Simulation summary

r2SCAN+D4 gives InK4Br5(001) [I4/m] (6.5 Å thin film) a calculated Eg (direct) of 4.288 eV.
HSE06 hybrid DFT gives the (010) surface of La3NPBi [P21/m] (4.3 Å film) a calculated Eg (direct) of 0.849 eV.
HSE06 hybrid DFT gives ordered In0.4Al0.6N(100) [C2] (14.6 Å thin film) a calculated Eg (direct) of 1.755 eV.
HSE06 hybrid DFT gives the (100) surface of Ga4AlP4As [I-4m2] (7.8 Å film) a calculated Eg (direct) of 2.333 eV.